First-principles data

r²SCAN on HSE06 geometries run on zinc-blende Si0.5Ge0.5, Mn(i) center, an ordered alloy, charge 0, spin 3/2, about C3v symmetry, nucleus: Mn with 4 Si at 2.43 to 2.53 Å and 6 Ge at 2.77 to 2.86 Å, part of the defect and with the most spin (remark: not checked against measurements; the ground state is unsure) finished: quadrupole coupling eQVzz/h of ⁵⁵Mn = 24.0 MHz
r²SCAN on HSE06 geometries run on gallium nitride, Mn(Ga)-Vac(N) complex, charge +1, spin 2, about Cs symmetry, nucleus: Mn with 3 N at 1.92 to 1.93 Å, part of the defect and with the most spin (remark: not checked against measurements; the sign means little, as η is near 1) finished: quadrupole coupling eQVzz/h of ⁵⁵Mn = -67.9 MHz